Computed values

crystal & symmetry & case & functional & remark & substitution energy [eV] \\
\hline
OsCl4 & Cmmm & Bi substituting for Os, 1 in 6 & r2SCAN+D3(BJ) & - & -1.2 \\
delta-Al3Ni2 & P-3m1 & Sb substituting for Al (6-fold site), 1 in 18 & DFT (r2SCAN) & doubtful & 1.4 \\
HfMoCN & P31m & Bi substituting for Mo (3-fold site), 1 in 9 & DFT (PBEsol) & - & 2.3 \\
monoclinic La$_2$Ir$_2$Cu & C2/m, #12 & $\mathrm{Hf_{La}}$ defect, 1 in 12 & DFT (r2SCAN) & - & 0.4 \\